| Compound | Symmetry | Method | Result |
|---|---|---|---|
| Rb2LiYF6 | Fm-3m | r²SCAN | nearest neighbours (Li–F) 2.10 Å; nearest neighbours (Y–F) 2.17 Å; nearest neighbours (Rb–F) 3.02 Å |
| ordered Hf0.5Zr2.5N2 | C2/m | r²SCAN | nearest neighbours (Hf–N) 2.23 Å; nearest neighbours (Zr–N) 2.25 Å |
| K2PtCl4F2 | I4/mmm | r²SCAN | nearest neighbours (Pt–F) 1.96 Å; nearest neighbours (Pt–Cl) 2.32 Å; nearest neighbours (K–Cl) 3.31 Å |
| C15 ZrV2 | Fd-3m | r²SCAN | nearest neighbours (V–V) 2.62 Å; nearest neighbours (Zr–V) 3.08 Å |
| CsCeScS5 | Cmcm | r2SCAN+rVV10 | nearest neighbours (S–S) 2.08 Å; nearest neighbours (Sc–S) 2.56 Å; nearest neighbours (Ce–S) 2.77 Å; nearest neighbours (Cs–S) 3.50 Å |
| Hf4NiCu | P4/mmm | r²SCAN | nearest neighbours (Hf–Ni) 2.76 Å; nearest neighbours (Hf–Cu) 2.83 Å |
| CuAg4 | C2/m | r²SCAN | nearest neighbours (Cu–Cu) 2.46 Å; nearest neighbours (Cu–Ag) 2.67 Å; nearest neighbours (Ag–Ag) 2.88 Å |
| Co3GeSb5 | P2/m | r²SCAN | nearest neighbours (Co–Ge) 2.47 Å; nearest neighbours (Co–Sb) 2.51 Å |